Calculated properties

Q: What does DD-PBE0 on HSE06 geometries give for the Ca-Ga pair (CaAl–GaAl) in corundum (aluminium oxide) (charge 0, spin 1/2, about C1 symmetry, nucleus: Ca with 6 O at 2.08 to 2.32 Å, part of the defect, 4.13 Å from the atom with the most spin) (remark: the isotropic part lacks core polarization)?
A: The a$_{iso}$ for calcium-43 is -9.02 MHz and the anisotropic ⁴³Ca hyperfine constant b (A∥ = a + 2b) is -2.79 MHz.